crystal & space group & case & method & remark & result \\
\hline
CoSi$_{2}$ & Fm$\bar{3}$m, #225 & rhodium on the silicon site (RhSi) & PBEsol on r2SCAN geometries & not checked against measurements & solution energy (against bulk Rh and bulk Si) 0.96 eV \\
4H-SiC & P63mc & S on C's site next to vanadium (V, which isn't a vacancy) on Si's site, 4H polytype, charge +1, spin 1, on the quasi-cubic site of C and the quasi-cubic site of Si, about C3v symmetry, nucleus: C with 4 Si at 1.93 to 1.95 Å and 1 V at 2.48 Å, 2.48 Å from the atom with the most spin & r2SCAN on HSE06 geometries & - & net spin on the atom (in its Voronoi cell) 0.020 electrons \\